At the r2SCAN + spin-orbit coupling level, rhombohedral Cs2B12I12 [#148] shows an energy separation of the spin-split valence bands of 0.00 meV, a coefficient α of the SOC-induced valence-band spin splitting of 0.00 eV Å, a SOC-induced conduction-band spin splitting of 0.00 meV and a SOC-induced spin-splitting parameter α (conduction band) of 0.00 eV Å. According to r2SCAN, monoclinic Hf2AuGa3 [#8] has a cell volume per atom of 17.5 Å³ per atom.